Ag₂Te (P2₁2₁2₁) was studied in r²SCAN, where its Fermi-level DOS including spin-orbit effects equals 0.009 per eV per atom. Within r²SCAN+rVV10, CaSb₂P (P4mm) is found to have a Fermi-level DOS including spin-orbit effects of 0.32 per eV per atom. Hf4CO (P21/c) was studied in r²SCAN, where its Fermi-level DOS including spin-orbit effects equals 0.31 per eV per atom and its atomisation energy per atom including spin-orbit effects equals 7.05 eV/atom. Sn₅La₃ (Cmcm) was studied in r²SCAN, where its Fermi-level DOS including spin-orbit effects equals 0.70 per eV per atom. Al₄Ir₂Fe (R-3m) was studied in r²SCAN, where its Fermi-level DOS including spin-orbit effects equals 0.37 per eV per atom and its atomisation energy per atom including spin-orbit effects equals 5.27 eV/atom. Within r²SCAN, AuNiLa₂C (P4/mmm) is found to have a Fermi-level DOS including spin-orbit effects of 0.79 per eV per atom. Zn₄Pt₂Ba₃ (C2/m) was studied in r²SCAN, where its Fermi-level DOS including spin-orbit effects equals 0.63 per eV per atom. Within r²SCAN, AuPtPdFe (P4mm) is found to have a Fermi-level DOS including spin-orbit effects of 0.48 per eV per atom. Cu₃V₄Hf₂C₃ (C2/c) was studied in r²SCAN, where its Fermi-level DOS including spin-orbit effects equals 0.68 per eV per atom and its atomisation energy per atom including spin-orbit effects equals 5.90 eV/atom. Within r²SCAN+rVV10, cubic perovskite AuCsCl₃ is found to have a Fermi-level DOS including spin-orbit effects of 0.19 per eV per atom. Within r²SCAN+U, CrBa₃Sb₂O₉ (P-3m1) is found to have a Fermi-level DOS including spin-orbit effects of 0.08 per eV per atom. Within r²SCAN, Y2Ta4Ga3N3 (C2/c) is found to have a Fermi-level DOS including spin-orbit effects of 0.31 per eV per atom. Au₆PtMg₅ (Immm) was studied in r²SCAN, where its Fermi-level DOS including spin-orbit effects equals 0.27 per eV per atom. Ba3Ag2Au4 (C2/m) was studied in r²SCAN, where its Fermi-level DOS including spin-orbit effects equals 0.33 per eV per atom. Cr₈WTa₃ (P3m1) was studied in r²SCAN, where its Fermi-level DOS including spin-orbit effects equals 0.94 per eV per atom and its atomisation energy per atom including spin-orbit effects equals 4.71 eV/atom. ScTiSn (P4/nmm) was studied in r²SCAN, where its Fermi-level DOS including spin-orbit effects equals 0.63 per eV per atom.